| Crystal | System | Method | Remark | Result |
|---|---|---|---|---|
| half-monolayer (2×1) phase of O in triply coordinated sites on Mo(110) | N atom (bonded to 2 C and Sn; one of 2 alike) of intact adsorbed Sn(NMe2)4, coverage = 0.89/nm2 | r²SCAN+rVV10 | - | shortest bond length N-C 1.44 Å; longest bond length N-C 1.45 Å; bond length N-Sn 2.05 Å; height above the adsorbate-free surface's top heavy atom 3.3 Å |
| Si dangling bond bonded to two C atoms and one N atom near the interface between nitrided SiO2 and 4H-SiC(11-20) | 0.6 Å into the 4H-SiC from interface 2, total charge 0, reaction: Si-H + H2O → Si-OH + H2 | RPBE | one path at one site in one model; an end point may not be fully relaxed; not checked against measurements | forward barrier 0.38 eV; reverse barrier 2.46 eV; reaction energy (final less initial state) -2.08 eV |
| gas-phase reaction SiCl3(OSiH3) → SiCl2(OSiH3) + Cl | - | PBE0-D3(BJ) | - | Si-Cl distance to the leaving ligand in the reactant 2.029 Å; total Wiberg-Mayer bond order to the leaving ligand 0.89; relaxed force constant of the bond that breaks 296 N/m; Bader charge on the leaving ligand in the reactant -0.75 e; electronic dissociation energy to unrelaxed fragments 466 kJ/mol |
| Si(111) with one F on each top Si atom | etch step (*Si)3Si• + CH3Cl(g) → (*Si)3SiCl + CH3(g) (the dangling bond taking Cl from CH3Cl), cell area 1.15 nm² | transition-state theory on HSE06-D3(BJ)//r²SCAN+rVV10 with a ωB97M-V cluster correction | r2SCAN+rVV10 missed its lab check on barriers; semilocal DFT tends to lower or remove radicals' barriers | log10 of the rate of crossing the barrier in s⁻¹ (from the gas at 1 Torr, per free site, 25 °C) -0.9; log10 of the rate of crossing the barrier in s⁻¹ (from the gas at 1 Torr, per free site, 250 °C) 0.9; log10 of the rate of crossing the barrier in s⁻¹ (from the gas at 1 Torr, per free site, 600 °C) 2.0; log10 of the rate constant of crossing the barrier in s⁻¹ (from the adsorbed state, 25 °C) 4.3; log10 of the rate constant of crossing the barrier in s⁻¹ (from the adsorbed state, 250 °C) 7.9; log10 of the rate constant of crossing the barrier in s⁻¹ (from the adsorbed state, 600 °C) 9.8 |
| amorphous Ga-Zn-O with Ga:Zn = 5:1 | Ga atom (bonded to 4 O; 3.52 Å from the defect) at an O vacancy holding one H (charge +1; as H on metal; the missing O was bonded to 3 Ga; nearest metals Ga at 1.7 Å, Ga at 1.8 Å, Ga at 2.2 Å, Ga at 3.5 Å and Ga at 3.5 Å) | r2SCAN | not checked against measurements; a learned potential made the glass; without the cell's charged background, about 0.2 eV higher per unit of positive charge; with the core hole its sign may differ | initial-state Ga 1s binding-energy shift (relative to its element's mean in the defect-free film) -0.40 eV; initial-state Ga 1s binding-energy shift (relative to the same atom without the defect) 0.03 eV |
| (0001)-oriented β-Si3N4 with surface concentrations of 6.0 × 10¹⁴ NH2/cm² and 6.0 × 10¹⁴ NH/cm² | intact adsorbed BH3, coverage = 0.67/nm2 | r²SCAN on r²SCAN+rVV10 geometries | - | shift of the vacuum level by the adsorbate (relative to the adsorbate-free surface) 0.83 eV |
| amorphous MoO3 with 4.1 OH per nm² (a model of molybdenum's native oxide) | MoO2Cl2 adsorbed on a full inhibitor layer of butylphosphonic acid (bound by BuPO3H2 + OH* → PC4H10O3* + H2O; 3.4 per nm²), 1.46 nm² cell | transition-state theory on HSE06-D3(BJ)//r²SCAN+rVV10 | not checked against measurements; one patch of a glass that a learned potential made; with estimated vibrations | log10 of the rate constant of molecular desorption in s⁻¹ (250 °C) 11.5; log10 of the rate constant of molecular desorption in s⁻¹ (400 °C) 13.0 |
| a stack of α-In2Se3-type Ga2Se3 (fourfold side up), α-In2Se3-type Ga2Se3 (fourfold side down) and α-In2Se3-type Ga2Se3 (fourfold side up) (bottom to top) in AcBbA BcCaB CbAaC stacking | sites lettered from the bottom, anions in capitals | rev-vdW-DF2 | not checked against measurements | lattice constant (fixed at the lone layer's) 3.808 Å; interlayer binding energy (per interface) 16.70 meV/Å²; electrostatic potential step (vacuum above minus below) 1135.0 mV; out-of-plane 2D polarization (positive upward) 10.05 pC/m |
| cleavage of the SiH(SH)–H bond in gas-phase SiH2(SH) | - | B2GP-PLYP-D3(BJ)//ωB97X-D3(BJ) | not checked against measurements | bond dissociation energy at 0 K 2.27 eV |
| amorphous In-Zn oxide (In:Zn = 1:5) | O atom (bonded to 4 Zn; 3.52 Å from the defect) at an O vacancy holding one H (charge +1; as H on metal; the missing O was bonded to 1 In and 3 Zn; nearest metals Zn at 1.9 Å, Zn at 2.0 Å, In at 2.4 Å, Zn at 2.8 Å and Zn at 3.1 Å) | LAK on r²SCAN geometries | such values missed their lab check; a learned potential made the glass | quadrupole coupling C_Q of ¹⁷O -2.69 MHz |
| gas-phase reaction Bi(SH)3 → Bi(SH)2 + SH | - | a collision-limit estimate on ωB97M-V//PBE0-D3(BJ) | not checked against measurements | log10 of an upper bound on the high-pressure rate constant in s⁻¹ (200 °C) -6.9; log10 of an upper bound on the high-pressure rate constant in s⁻¹ (300 °C) -2.6; log10 of an upper bound on the high-pressure rate constant in s⁻¹ (400 °C) 0.3 |
| zinc-blende BN | Mo_i defect | DD-RSH-CAM | a lower state may be missing; not converged with the cell's size; this method missed its lab check on levels | zero phonon line (electron capture at charge +1) 3.82 eV; relaxation energy (electron capture at charge +1) 0.51 eV; mean phonon energy (electron capture at charge +1) 139 meV; lower bound on the Huang Rhys factor (electron capture at charge +1) 3.7; classical barrier to nonradiative capture (electron capture at charge +1) 5.34 eV; emission peak if radiative (electron capture at charge +1) 3.31 eV |